Calculated properties

PBEsol predicts that tetragonal Na2SrV4O12 (space group P4/nbm) (uniaxial strain ∥ [110]: +3%) has a strain-induced change in total energy of 2.267 meV per atom and a longitudinal stress in uniaxial tension (+) or compression (−) of 1.747 GPa. PET-MAD-S 1.6 (machine-learned potential) gives orthorhombic Mg3Cu5 (space group C222) (uniaxial strain ∥ [001]: -2%) a strain-induced change in total energy of 2.140 meV per atom and a longitudinal stress in uniaxial tension (+) or compression (−) of -2.543 GPa. MACE-MPA-0 (machine-learned potential) gives cubic NiSc (space group Pm-3m) ((001) plane strained biaxially by +1.5%) a strain-induced change in total energy of 4.482 meV per atom and an average in-plane stress (σxx + σyy)/2 (tensile > 0) of 2.966 GPa. PBEsol predicts that monoclinic GeSi2 (space group Cm) (uniaxial strain ∥ [100]: +1%) has a strain-induced change in total energy of 0.905 meV per atom and a longitudinal stress in uniaxial tension (+) or compression (−) of 1.398 GPa.